At the HSE06 level, a randomly mixed alloy of Sr$_{3}$Si$_{0.25}$Ge$_{0.75}$O (Pnma, no. 62) shows a computed band gap of 0.7 eV.

At the HSE06 level, a random alloy of Co0.5Mg0.5CrO4 (Cmcm) shows a computed band gap of 2.8 eV.

At the HSE06 level, a randomly mixed alloy of TaVO$_{5}$ (C2/c, no. 15) shows a computed band gap of 3.0 eV.

At the HSE06 level, a randomly mixed alloy of Y$_{0.125}$La$_{0.875}$ScO$_{3}$ (Pnma, no. 62) shows a computed band gap of 5.9 eV.

At the HSE06 level, a randomly mixed alloy of Mg$_{0.886}$Cd$_{0.114}$Te (F-43m, no. 216) shows a computed band gap of 3.1 eV.

At the HSE06 level, a randomly mixed alloy of Sr$_{0.625}$Ca$_{0.375}$SiO$_{3}$ (P-1, no. 2) shows a computed band gap of 6.3 eV.

At the HSE06 level, a randomly mixed alloy of Al$_{0.208}$Ga$_{1.792}$O$_{3}$ (C2/m, no. 12) shows a computed band gap of 4.4 eV.

Experiment gives CoAsS (cobaltite, Pca21) a band gap of 0.75 eV (298 K). According to r²SCAN, CoAsS (Pmn2$_{1}$, no. 31) has a computed band gap of 0.1 eV.

At the HSE06 level, a randomly mixed alloy of LaRh$_{0.5}$Sc$_{0.5}$O$_{3}$ (Pnma, no. 62) shows a computed band gap of 2.9 eV.

At the HSE06 level, a randomly mixed alloy of As$_{0.5}$Ga$_{1.5}$O$_{3}$ (C2/m, no. 12) (remark: The cell didn't keep the structure that is given, since its atoms moved up to 1.1 Å from their sites, so its values are those of a distorted form) shows a computed band gap of 3.3 eV.

According to HSE06, a randomly mixed alloy of ZnGe$_{0.375}$Si$_{0.625}$N$_{2}$ (Pna2$_{1}$, no. 33) has a computed band gap of 4.3 eV.

At the HSE06 level, a randomly mixed alloy of LuNi$_{0.5}$V$_{0.5}$O$_{3}$ (Pnma, no. 62) shows a computed band gap of 2.0 eV.

According to HSE06, a randomly mixed alloy of MgCr$_{1.5}$V$_{0.5}$O$_{4}$ (Fd-3m, no. 227) has a computed band gap of 3.1 eV.

According to HSE06, a randomly mixed alloy of Zr$_{0.35}$Hf$_{0.65}$Se$_{3}$ (P2$_{1}$/m, no. 11) has a computed band gap of 1.0 eV.

According to HSE06, a random alloy of Hf0.625V0.375O2 (P21/c) has a computed band gap of 2.4 eV.

According to r²SCAN+rVV10, CuNiSr$_{2}$ (P6$_{3}$/mmc, no. 194) has a computed band gap of 0.0 eV.